Q: What does r2SCAN+rVV10 give for Ca$_{4}$PBr$_{5}$ in C2/m?
A: The stiffness matrix element C$_{46}$ is -2.0 GPa.

Task: estimate the r2SCAN+rVV10 result for Tl$_{3}$TbBi$_{2}$Se$_{6}$ in C2/m.
Answer: valence-band hole effective mass at an angle of 8° to c 0.52 mₑ, m$_{h}$ at 8° to the (100) plane normal 0.98 mₑ and hole effective mass along [010] 1.2 mₑ

Q: What does r2SCAN meta-GGA give for Ni$_{7}$GeAs$_{2}$ in I4/mmm (remark: metallic, and in good metals electrons carry most of the heat)?
A: The bulk modulus divided by modulus of rigidity is 2.64, the longitudinal wave speed c$_{L}$ is 5.69 km s⁻¹, the v$_{t}$ is 2.86 km s⁻¹, the mean acoustic wave velocity is 3.20 km s⁻¹, the Debye temp. is 413 K and the κ$_{L}$,min is 1.2 W/(m·K).

Task: estimate the r2SCAN+U+rVV10 result for Na2AgMnBr5 in Cmc21.
Answer: calculated smallest direct gap 3.04 eV

Q: What does r2SCAN meta-GGA give for Ca$_{2}$Ru$_{2}$As$_{2}$N in C2/m?
A: The Fermi-level DOS projected onto Ca 3d orbitals (per eV per Ca atom) is 0.23, the Fermi-level DOS projected onto Ru 4d orbitals (per eV per Ru atom) is 0.86, the Fermi-level DOS projected onto As 4s orbitals (per eV per As atom) is 0.020, the Fermi-level DOS projected onto As 4p orbitals (per eV per As atom) is 0.25 and the Fermi-level DOS projected onto N 2p orbitals (per eV per N atom) is 0.31.

Task: estimate the r2SCAN meta-GGA result for Ca$_{2}$AgZnF$_{8}$ in P$\bar{1}$.
Answer: hole mass along an axis tilted 6° from [1$\bar{1}$0] 4.5 mₑ and hole mass along an axis tilted 5° from [11$\bar{1}$] 18 mₑ

Q: What does r2SCAN meta-GGA give for MgMn5Se6 in C2/m?
A: The nearest-neighbour Mn–Se distance is 2.70 angstrom and the nearest-neighbour Mg–Se distance is 2.72 angstrom.

Task: estimate the r2SCAN+rVV10 result for La6SiAs2Se3 in C2/m.
Answer: average Bader volume of La 23.4 Å³, average Bader volume of Si 35.6 Å³, average Bader volume of As 35.0 Å³ and average Bader volume of Se 34.3 Å³

Task: estimate the r2SCAN + SOC result for LiGaH3 in P21/c.
Answer: band gap E$_{g}$ including spin-orbit coupling (r2SCAN) 3.53 eV

Task: estimate the r2SCAN meta-GGA result for Sr$_{4}$Pt$_{2}$Ag in R$\bar{3}$m.
Answer: bulk elastic modulus 40 GPa

Task: estimate the r2SCAN meta-GGA result for Ag$_{4}$SF$_{2}$ in P2$_{1}$/m.
Answer: enthalpy of formation -0.69 eV/atom

Task: estimate the r2SCAN meta-GGA result for Sc$_{4}$PdAg$_{2}$Ga in R$\bar{3}$m.
Answer: calculated band-gap energy 0.00 eV